Computed values

compound	space group	case	method	work function φ [eV]
ScPdP	#62	(001) slab, 11.2 Å thin film	r²SCAN+SOC	3.08
ZrAg2In	#225	(110) slab, 7.1 Å thin film	BEEF-vdW	4.52